Calculations on WPd₂Au₂ in Cm with PBEsol+DMFT yield a maximum long-time d-shell magnetic moment in the paramagnetic phase of 0.005 μ_B, a highest instantaneous on-site magnetic moment of the d electrons of 0.763 μ_B and a quasiparticle mass enhancement of 1.011.
With PBEsol+DMFT, we obtain for a neutral C vacancy (next to 6 Nb) in Nb3CrAl2C2 in P3m1 (32-atom cell) a maximum long-time d-shell magnetic moment in the paramagnetic phase of 0.329 μ_B and a highest instantaneous on-site magnetic moment of the d electrons of 1.983 μ_B.
Calculations on the (001) surface plane of CoPt₂ in Cmcm (5.7 Å thin film) with PBEsol+DMFT yield a maximum long-time d-shell magnetic moment in the paramagnetic phase of 1.708 μ_B and a highest instantaneous on-site magnetic moment of the d electrons of 1.953 μ_B.
Calculations on Rh at the Si position in pyrite-type SiN₂ (1 out of 16) with PBEsol+DMFT yield a maximum long-time d-shell magnetic moment in the paramagnetic phase of 0.572 μ_B and a highest instantaneous on-site magnetic moment of the d electrons of 1.331 μ_B.
Calculations on Sc at the Ni position in infinite-layer LaNiO₂ (1 out of 8) with PBEsol+DMFT yield a maximum long-time d-shell magnetic moment in the paramagnetic phase of 0.902 μ_B and a highest instantaneous on-site magnetic moment of the d electrons of 1.109 μ_B.
With PBEsol+DMFT, we obtain for TiVO₄ in Pmc2₁ a maximum long-time d-shell magnetic moment in the paramagnetic phase of 0.962 μ_B and a highest instantaneous on-site magnetic moment of the d electrons of 1.581 μ_B.
With PBEsol+DMFT, we obtain for Zr₂VMnGe₂ in P-4m2 a maximum long-time d-shell magnetic moment in the paramagnetic phase of 1.908 μ_B and a highest instantaneous on-site magnetic moment of the d electrons of 2.679 μ_B.
Calculations on Ni at the Fe position in L12 FePd₃ (25% Ni doping) with PBEsol+DMFT yield a maximum long-time d-shell magnetic moment in the paramagnetic phase of 2.994 μ_B and a highest instantaneous on-site magnetic moment of the d electrons of 3.105 μ_B.
Calculations on Rh₃CuAl₂ in P4/mmm with PBEsol+DMFT yield a maximum long-time d-shell magnetic moment in the paramagnetic phase of 0.072 μ_B, a highest instantaneous on-site magnetic moment of the d electrons of 1.140 μ_B and a quasiparticle mass enhancement of 1.116.
With PBEsol+DMFT, we obtain for Ga at the Si position in Pt₂Co₂SiGe in P4mm (1 out of 4) a maximum long-time d-shell magnetic moment in the paramagnetic phase of 0.618 μ_B and a highest instantaneous on-site magnetic moment of the d electrons of 1.488 μ_B.
Calculations on Ru at the Ag position in chalcopyrite AgAlTe₂ (10% Ru doping) with PBEsol+DMFT yield a maximum long-time d-shell magnetic moment in the paramagnetic phase of 2.459 μ_B and a highest instantaneous on-site magnetic moment of the d electrons of 2.593 μ_B.
Calculations on Fe3Co5Ni2 in Cm with PBEsol+DMFT yield a maximum long-time d-shell magnetic moment in the paramagnetic phase of 1.495 μ_B, a highest instantaneous on-site magnetic moment of the d electrons of 2.250 μ_B and a quasiparticle mass enhancement of 2.322.